Ca₅Ag(110) slab [P4/mmm], 5.3 Å slab | PBEsol | surface energy: 0.54 J/m2
CsPdO6I [P312] | PBEsol (remark: without LO-TO splitting) | ω_max(Γ): 647 cm⁻¹
Y2RuNi3Ga4 [P-4m2], neutral Ru-on-Y antisite, 30-atom cell | r²SCAN | electronic DOS in a window of about ±0.4 eV centered on the Fermi energy: 0.535 states/eV per atom
CoOsF₆(112̄0) slab [R3̄], 7.8 Å slab | r²SCAN | electron affinity: 6.32 eV
MgScSe2 [P-3m1], S substituting for Se (next to 3 Mg and 3 Sc), 1 in 18 | r²SCAN | cell parameter a: 3.850 Å | lattice constant c: 18.97 Å | doped-site bond distance d_avg, averaged over the 6 nearest neighbours: 2.683 Å | atomic volume change ΔΩ/Ω_0: -0.742 %
HfZrMoN3 [P-6m2], Ti substituting for Zr (site 1 of 2), 1 in 8 | r²SCAN | cell parameter a: 3.038 Å | lattice constant c: 16.64 Å | doped-site bond distance d_avg, averaged over the 6 nearest neighbours: 2.205 Å | atomic volume change ΔΩ/Ω_0: -0.900 %
Ba₂MgGa₄Al₃ [P4̄m2], V_Ba⁰, 30-atom supercell, elemental reference states | PET-MAD-S 1.6 (machine-learned potential) | formation energy: 3.42 eV
PbAt₂ [Cmc2₁] | LDA | bulk modulus: 17 GPa